Simulation summary

compound	system	theory	remark	¹¹⁵In quadrupole coupling C_Q (eQV_zz/h) [MHz]
underdense amorphous InGaZnO<sub>4</sub> of density 4.75 g/cm³	In atom (bonded to 5 O at 2.04 to 2.28 Å), pristine, quenched model 2	HSE06 on r2SCAN geometries	such values missed their lab check, which had only other elements; a learned potential made the glass	-336